## ordered Ga1.5Al1.5N2P (P3m1), carbon on the nitrogen site (CN) (site 3 of 4), 1/12 substitution
GGA-PBEsol results
electronic density of states near the Fermi level (within about 0.4 eV): 0.060 states/eV per atom